Computed values

With r2SCAN+rVV10, we obtain for Bi3Se4(0001) (R-3m) on an Ag(111) (Fm-3m) substrate a work of interfacial separation of 0.791 J/m^2, a shortest film–substrate distance of 2.65 Å and a contact potential of 0.261 eV.